Calculated properties

With OFR2, we obtain for HfTaNbCu in F-43m a volume of 16.9 Å³ per atom.
With r2SCAN meta-GGA, we obtain for AcLuS3 in Cmcm a hole mass (harmonic mean over directions) of 0.533 m_e.
Calculations on In2AlAs2Sb in Cm with PET-OMAD-S (machine-learned potential) yield a volume of 28.2 Å³ per atom.
Calculations on Fr2Cs3HBr4 in Cm with GGA-PBEsol yield an energy of formation of -1.51 eV per atom.
Calculations on InGaSe2 in R3m with r2SCAN meta-GGA (remark: without LO-TO splitting) yield a top optical phonon of 207 cm⁻¹.
Calculations on Ti2Ag in I4/mmm (uniaxially strained by -2% along [100]) with GGA-PBEsol (remark: without LO-TO splitting) yield a top optical phonon of 293 cm⁻¹.
Calculations on Mn2InGe in P4/mmm with r2SCAN meta-GGA (remark: doubtful: it relaxed to a cell whose proportions differ from the given one's by over 8%; without LO-TO splitting) yield a top optical phonon of 194 cm⁻¹.
Calculations on HfTiCu4In2 in P4/mmm with HSE06 hybrid DFT yield a density of states within about 0.2 eV of the Fermi level of 0.355 states/eV per atom, a shear modulus (Hill average) of 62.02 GPa, a Young's modulus (Hill average) of 159.8 GPa, an elastic constant C11 of 226.9 GPa, an elastic constant C12 of 51.71 GPa and an elastic constant C13 of 102.8 GPa.